orthorhombic RuB2, [001]–[100] shear strain: +2.25%
functional: r2SCAN
electronic density of states near the Fermi level (within about 0.2 eV): 0.189 states/eV per atom
elastic strain energy: 1.573 meV atom⁻¹
shearing stress (τ): 2.510 GPa